1. Sc₈Zr (Fmm2): DFT-r2SCAN E_f 0.07 eV per atom
2. C₁₈H₁₄CuN₈ (P-1): r²SCAN+rVV10 E_f 0.12 eV per atom
3. IrRhTi₂ (Fm-3m): DFT-r2SCAN E_f -0.84 eV per atom
4. BrCl₈Re₂ (C2/m): r²SCAN+rVV10 E_f -0.71 eV per atom
5. Y2MgZn7 (P-4m2): DFT-r2SCAN E_f -0.33 eV per atom
6. AgBr₅CaTl₂ (Cmc2₁): r²SCAN+rVV10 E_f -1.29 eV per atom
7. CsCl-type TmZn: DFT-r2SCAN E_f -0.41 eV per atom
8. AgCrNi₆ (P4/mmm): DFT-r2SCAN E_f 0.15 eV per atom